First-principles data

SrZn2As2, slab model of the (100) surface, thickness: approx. 8 Å, indexing: ordered cell by LDA → ionization potential 3.66 eV
ordered Mg0.5Cd0.5S (space group R3m, No. 160), (11-20)-oriented surface, 8.1 Å thin film by r²SCAN+D3(BJ)-ATM → ionization potential 6.41 eV